Computed values

DFT-r2SCAN gives an iron-for-nickel substitution in orthorhombic Co₄NiAg₃ [No. 25] (1/4 substitution) a substitution energy E_sub of -0.34 eV.
PET-MAD-S 1.6 (machine-learned potential) gives a platinum-for-zirconium substitution in rock-salt ZrN [No. 225] (1/27 substitution) a substitution energy E_sub of 5.61 eV.
DFT-r2SCAN gives a lead-for-antimony substitution in trigonal Hf₃Zr₃AuSb₂ [No. 157] (1/6 substitution) a substitution energy E_sub of 1.31 eV.
PET-OMat-S (machine-learned potential) predicts that a gallium-for-germanium substitution (8-fold site) in orthorhombic La₂ScRh₄Ge₃ [No. 21] (1/9 substitution) has a substitution energy E_sub of 0.27 eV.
r2SCAN+SOC gives a gallium-for-germanium substitution in tetragonal Y₂CdGe₂ [No. 127] (1/12 substitution) (remark: doubtful: it includes the strain energy of another functional's geometry) a substitution energy E_sub of 0.29 eV.
DFT-PBEsol gives a tin-for-antimony substitution (4-fold site) in tetragonal Y₂Ni₄GeSb₃ [No. 115] (1/12 substitution) a substitution energy E_sub of -0.01 eV.
DFT-r2SCAN predicts that a zinc-for-gold substitution in cubic Ti₆PtAu [No. 200] (1/4 substitution) has a substitution energy E_sub of 1.06 eV.
DFT (LDA) gives an iron-for-zinc substitution (site 4 of 4) in trigonal HgZn₂Se₃ [No. 156] (1/12 substitution) (remark: doubtful: it includes the strain energy of another functional's geometry) a substitution energy E_sub of 1.91 eV.